Simulation summary

Pt₂TaTi in P4/mmm
functional: r²SCAN
real part of the dielectric function at 633 nm: -6.9
ε_2 at 633 nm: 28

Co₃ScGeC in P6/mmm
functional: r²SCAN
real part of the dielectric function at 633 nm: 2.8
ε_2 at 633 nm: 23

NiScSi₃ in Cmmm
functional: r²SCAN
real part of the dielectric function at 633 nm: 6.4
ε_2 at 633 nm: 22

Sn₂InPd in P2₁/m
functional: r²SCAN
real part of the dielectric function at 633 nm: -18
ε_2 at 633 nm: 27

Ru₅Zr₂HfSi₂ in P4/mbm
functional: r²SCAN
real part of the dielectric function at 633 nm: 14
ε_2 at 633 nm: 26

InCd₄Sr₅ in P4/mmm
functional: r²SCAN
real part of the dielectric function at 633 nm: -6.1
ε_2 at 633 nm: 13

SnPt₆Y₂ in C2/m
functional: r²SCAN
real part of the dielectric function at 633 nm: -0.13
ε_2 at 633 nm: 23

CuGeAs₂ in I-42d
functional: r²SCAN
real part of the dielectric function at 633 nm: 3.4
ε_2 at 633 nm: 6.3

Zr3Ir2AuZn3 in P-62m
functional: r²SCAN
real part of the dielectric function at 633 nm: 6.0
ε_2 at 633 nm: 24

SnNb₂Ti in P4₂/mmc
functional: r²SCAN
real part of the dielectric function at 633 nm: -2.3
ε_2 at 633 nm: 24

AgNb2Se2S4 in C2/m
functional: r2SCAN+rVV10
real part of the dielectric function at 633 nm: 7.1
ε_2 at 633 nm: 10

ordered Zr₀.₅Ti₂.₅Mn₂ in P4/mmm
functional: r²SCAN
real part of the dielectric function at 633 nm: 1.9
ε_2 at 633 nm: 21